* a-InZnO (In:Zn = 2:1), In atom (neighbours O at 2.01, 2.15, 2.35, 2.36 and 2.50 Å; H at 1.76 Å; nearest metal Zn at 3.07 Å; 1.76 Å from the defect) at an O vacancy holding one H (charge -1; as H on metal; the missing O was bonded to 3 In and 1 Zn; nearest metals In at 1.9 Å, In at 2.1 Å, In at 2.6 Å, Zn at 2.7 Å and In at 2.9 Å): LAK ΔSCF on r2SCAN geometries (remark: not checked against measurements; a learned potential made the glass; it may ionize in a larger cell; metals trap two of the electrons, and in HSE06 such forms are almost never as stable as charge +1; without the cell's charged background, about 0.2 eV higher per unit of positive charge) indium 3d core-level binding energy minus its mean value in the film without defects -0.25 eV
* amorphous In2O3, In atom (neighbours O at 2.01, 2.10, 2.15, 2.22 and 2.51 Å; nearest metal In at 3.15 Å; 2.44 Å from the defect) at an O vacancy (charge +2; the missing O was bonded to 3 In; nearest metals In at 2.1 Å, In at 2.2 Å, In at 2.4 Å, In at 2.8 Å and In at 3.3 Å): r2SCAN ΔSCF (remark: not checked against measurements; a learned potential made the glass; without the cell's charged background, about 0.2 eV higher per unit of positive charge) indium 3d core-level binding energy minus its mean value in the film without defects 0.59 eV